{"formula": "H–Ge(111) (one H on each surface Ge)", "case": "ordered monolayer of the alkyne C6H10 (Ge-H* + R-C≡CH → Ge-CH=CHR*, R = butyl)", "xc": "r2SCAN+rVV10 on rev-vdW-DF2 geometries", "remark": "not checked against measurements; a small difference, which magnifies errors", "reaction energy per added molecule (on going from 3.61 to 4.81 per nm², negative if favourable) [eV]": -2.5}
{"formula": "unmodified gold (111)", "case": "ordered monolayer of the phosphonic acid C7H9O3P (R-PO(OH)2 → RPO3H* + ½ H2, R = benzyl)", "xc": "rev-vdW-DF2", "remark": "not checked against measurements; without the herringbone reconstruction; a small difference, which magnifies errors", "reaction energy per added molecule (on going from 3.43 to 3.92 per nm², negative if favourable) [eV]": -0.2, "reaction energy per added molecule (on going from 3.92 to 4.58 per nm², negative if favourable) [eV]": -0.8}
{"formula": "bare anatase TiO2(101)", "case": "ordered monolayer of the phosphonic acid C11H26NO3P (R-PO(OH)2 → RPO3H* + H*, R = 11-aminoundecyl, H* on a surface anion)", "xc": "optB88-vdW on rev-vdW-DF2 geometries", "remark": "not checked against measurements; a small difference, which magnifies errors; at one density or more, protons moved, so the layer isn't quite the equation's product", "reaction energy per added molecule (on going from 3.45 to 5.17 per nm², negative if favourable) [eV]": -3.0}
{"formula": "bare wurtzite ZnO(10-10)", "case": "ordered monolayer of the alcohol C10H5F17O (R-OH → RO* + H*, R = 1H,1H,2H,2H-perfluorodecyl, H* on a surface anion)", "xc": "r2SCAN+rVV10 on rev-vdW-DF2 geometries", "remark": "not checked against measurements; a small difference, which magnifies errors; at one density or more, protons moved, so the layer isn't quite the equation's product", "reaction energy per added molecule (on going from 1.99 to 2.39 per nm², negative if favourable) [eV]": -1.7, "reaction energy per added molecule (on going from 2.39 to 2.98 per nm², negative if favourable) [eV]": -2.2}
{"formula": "bare RuAl(110)", "case": "ordered monolayer of the carboxylic acid C13H26O2 (R-COOH → RCOO* + ½ H2, R = dodecyl)", "xc": "optB88-vdW on rev-vdW-DF2 geometries", "remark": "not checked against measurements; r2SCAN+rVV10's magnetism here may be an artefact; a small difference, which magnifies errors", "reaction energy per added molecule (on going from 3.19 to 3.99 per nm², negative if favourable) [eV]": -2.9, "reaction energy per added molecule (on going from 3.99 to 5.32 per nm², negative if favourable) [eV]": -3.1}
{"formula": "clean NiAl(110) surface", "case": "ordered monolayer of the alkyne C6H10 (R-C≡CH → RCC* + ½ H2, R = butyl)", "xc": "rev-vdW-DF2", "remark": "not checked against measurements; a small difference, which magnifies errors", "reaction energy per added molecule (on going from 3.46 to 4.33 per nm², negative if favourable) [eV]": -1.9}
{"formula": "unmodified aluminum (111)", "case": "ordered monolayer of the carboxylic acid C3H6O2 (R-COOH → RCOO* + ½ H2, R = ethyl)", "xc": "rev-vdW-DF2", "remark": "not checked against measurements; a thicker slab binds a little more weakly; a small difference, which magnifies errors", "reaction energy per added molecule (on going from 3.63 to 4.15 per nm², negative if favourable) [eV]": -2.1, "reaction energy per added molecule (on going from 4.15 to 4.84 per nm², negative if favourable) [eV]": -2.1}
{"formula": "pristine (110) surface of rutile GeO2", "case": "ordered monolayer of the carboxylic acid C5H10O2 (R-COOH → RCOO* + H*, R = butyl, H* on a surface anion)", "xc": "BEEF-vdW on rev-vdW-DF2 geometries", "remark": "not checked against measurements; sensitive to the slab's thickness; a small difference, which magnifies errors", "reaction energy per added molecule (on going from 2.80 to 3.74 per nm², negative if favourable) [eV]": -1.1}
{"formula": "bare Cu2O(111)", "case": "ordered monolayer of the carboxylic acid C8H8O2 (R-COOH → RCOO* + H*, R = benzyl, H* on a surface anion)", "xc": "optB88-vdW on rev-vdW-DF2 geometries", "remark": "not checked against measurements; a non-stoichiometric surface may be more stable; a small difference, which magnifies errors; at one density or more, not every molecule is bonded to the surface; at one density or more, protons moved, so the layer isn't quite the equation's product; at one density or more, includes a rearrangement of the surface", "reaction energy per added molecule (on going from 3.23 to 4.84 per nm², negative if favourable) [eV]": -1.6}
{"formula": "bare tetragonal W2N(001), of the β-Mo2N type", "case": "ordered monolayer of the carboxylic acid C19H38O2 (R-COOH → RCOO* + ½ H2, R = octadecyl)", "xc": "r2SCAN+rVV10 on rev-vdW-DF2 geometries", "remark": "not checked against measurements; the uncoated surface has a lower, rebuilt form; a small difference, which magnifies errors", "reaction energy per added molecule (on going from 3.64 to 5.46 per nm², negative if favourable) [eV]": -4.8}
{"formula": "bare CoSi2(111), ending in a Si-Co-Si trilayer", "case": "ordered monolayer of the thiol C8H18S (R-SH → RS* + ½ H2, R = octyl)", "xc": "rev-vdW-DF2", "remark": "not checked against measurements; a small difference, which magnifies errors", "reaction energy per added molecule (on going from 3.28 to 4.10 per nm², negative if favourable) [eV]": -1.4, "reaction energy per added molecule (on going from 4.10 to 5.47 per nm², negative if favourable) [eV]": 0.7}
{"formula": "unmodified titanium (0001)", "case": "ordered monolayer of the amine C18H39N (R-NH2 → RNH2*, R = octadecyl)", "xc": "r2SCAN+rVV10 on rev-vdW-DF2 geometries", "remark": "not checked against measurements; r2SCAN+rVV10's magnetism here may be an artefact; a small difference, which magnifies errors; at one density or more, without spin, though the layer may be magnetic", "reaction energy per added molecule (on going from 3.85 to 4.49 per nm², negative if favourable) [eV]": -2.3, "reaction energy per added molecule (on going from 4.49 to 5.39 per nm², negative if favourable) [eV]": -1.8}
{"formula": "clean β-Mo2N (001) surface", "case": "ordered monolayer of the amine C4H11N (R-NH2 → RNH2*, R = butyl)", "xc": "r2SCAN+rVV10 on rev-vdW-DF2 geometries", "remark": "not checked against measurements; r2SCAN+rVV10's magnetism here may be an artefact; the uncoated surface has a lower, rebuilt form; a small difference, which magnifies errors", "reaction energy per added molecule (on going from 3.69 to 5.54 per nm², negative if favourable) [eV]": -1.2}
{"formula": "bare Ni(111)", "case": "ordered monolayer of the alcohol C10H5F17O (R-OH → RO* + ½ H2, R = 1H,1H,2H,2H-perfluorodecyl)", "xc": "optB88-vdW on rev-vdW-DF2 geometries", "remark": "not checked against measurements; a small difference, which magnifies errors", "reaction energy per added molecule (on going from 2.40 to 2.75 per nm², negative if favourable) [eV]": -1.3, "reaction energy per added molecule (on going from 2.75 to 3.21 per nm², negative if favourable) [eV]": -2.4}
{"formula": "bare Cu(110)", "case": "ordered monolayer of the phosphonic acid C6H7O3P (R-PO(OH)2 → RPO3H* + ½ H2, R = phenyl)", "xc": "r2SCAN+rVV10 on rev-vdW-DF2 geometries", "remark": "not checked against measurements; a thicker slab binds a little more weakly; a small difference, which magnifies errors", "reaction energy per added molecule (on going from 3.19 to 3.72 per nm², negative if favourable) [eV]": -3.9}
{"formula": "surface-hydroxylated alpha-Al2O3(0001) with bridged OH groups at an areal density of 15.3 nm⁻²", "case": "ordered monolayer of the aminosilane C10H16F9NSi (O-H* + R-SiMe2(NMe2) → O-SiMe2R* + HNMe2, R = 1H,1H,2H,2H-perfluorohexyl)", "xc": "optB88-vdW on rev-vdW-DF2 geometries", "remark": "not checked against measurements; a small difference, which magnifies errors", "reaction energy per added molecule (on going from 2.04 to 2.56 per nm², negative if favourable) [eV]": -1.0, "reaction energy per added molecule (on going from 2.56 to 3.41 per nm², negative if favourable) [eV]": 4.0}
{"formula": "clean TiN(100) surface", "case": "ordered monolayer of the sulfonic acid C18H38O3S (R-SO3H → RSO3* + ½ H2, R = octadecyl)", "xc": "optB88-vdW on rev-vdW-DF2 geometries", "remark": "not checked against measurements; a small difference, which magnifies errors", "reaction energy per added molecule (on going from 3.20 to 3.74 per nm², negative if favourable) [eV]": -4.4, "reaction energy per added molecule (on going from 3.74 to 4.48 per nm², negative if favourable) [eV]": -5.7}
{"formula": "unmodified tantalum (110)", "case": "ordered monolayer of the sulfonic acid C4H10O3S (R-SO3H → RSO3* + ½ H2, R = butyl)", "xc": "rev-vdW-DF2", "remark": "not checked against measurements; a small difference, which magnifies errors", "reaction energy per added molecule (on going from 3.72 to 4.35 per nm², negative if favourable) [eV]": -2.6, "reaction energy per added molecule (on going from 4.35 to 5.21 per nm², negative if favourable) [eV]": -2.2}
{"formula": "adsorbate-free monoclinic HfO2(001) surface", "case": "ordered monolayer of the carboxylic acid C7HF5O2 (R-COOH → RCOO* + H*, R = pentafluorophenyl, H* on a surface anion)", "xc": "BEEF-vdW on rev-vdW-DF2 geometries", "remark": "not checked against measurements; the surface may rebuild to a lower form; a small difference, which magnifies errors; at one density or more, includes a rearrangement of the surface; at one density or more, the reference surface relaxed to a lower form", "reaction energy per added molecule (on going from 1.90 to 2.53 per nm², negative if favourable) [eV]": -2.5}
{"formula": "bare Ir(111)", "case": "ordered monolayer of the phosphonic acid C12H27O3P (R-PO(OH)2 → RPO3* + H2, R = dodecyl)", "xc": "r2SCAN+rVV10 on rev-vdW-DF2 geometries", "remark": "not checked against measurements; a thicker slab probably binds a little more strongly; a small difference, which magnifies errors", "reaction energy per added molecule (on going from 3.93 to 4.49 per nm², negative if favourable) [eV]": -2.6, "reaction energy per added molecule (on going from 4.49 to 5.24 per nm², negative if favourable) [eV]": -1.6}
{"formula": "unmodified silver (111)", "case": "ordered monolayer of the carboxylic acid C13H10O2 (R-COOH → RCOO* + ½ H2, R = biphenyl-4-yl)", "xc": "optB88-vdW on rev-vdW-DF2 geometries", "remark": "not checked against measurements; a small difference, which magnifies errors", "reaction energy per added molecule (on going from 3.47 to 3.97 per nm², negative if favourable) [eV]": -1.5, "reaction energy per added molecule (on going from 3.97 to 4.63 per nm², negative if favourable) [eV]": -2.3}
{"formula": "clean AlN(10-10) surface", "case": "ordered monolayer of the sulfonic acid C10H5F17O3S (R-SO3H → RSO3* + H*, R = 1H,1H,2H,2H-perfluorodecyl, H* on a surface anion)", "xc": "r2SCAN+rVV10 on rev-vdW-DF2 geometries", "remark": "not checked against measurements; a small difference, which magnifies errors", "reaction energy per added molecule (on going from 2.16 to 2.59 per nm², negative if favourable) [eV]": -5.9, "reaction energy per added molecule (on going from 2.59 to 3.24 per nm², negative if favourable) [eV]": -6.3}
{"formula": "pristine (110) surface of rutile SnO2", "case": "ordered monolayer of the alcohol C10H5F17O (R-OH → RO* + H*, R = 1H,1H,2H,2H-perfluorodecyl, H* on a surface anion)", "xc": "optB88-vdW on rev-vdW-DF2 geometries", "remark": "not checked against measurements; sensitive to the slab's thickness; a small difference, which magnifies errors", "reaction energy per added molecule (on going from 1.86 to 2.33 per nm², negative if favourable) [eV]": -2.3, "reaction energy per added molecule (on going from 2.33 to 3.11 per nm², negative if favourable) [eV]": -2.8}
{"formula": "bare Nb(110)", "case": "ordered monolayer of the carboxylic acid C13H26O2 (R-COOH → RCOO* + ½ H2, R = dodecyl)", "xc": "BEEF-vdW on rev-vdW-DF2 geometries", "remark": "not checked against measurements; a small difference, which magnifies errors; at one density or more, a carboxylate has bent over, and binds through its carbon too", "reaction energy per added molecule (on going from 3.72 to 4.34 per nm², negative if favourable) [eV]": -3.2, "reaction energy per added molecule (on going from 4.34 to 5.21 per nm², negative if favourable) [eV]": -0.6}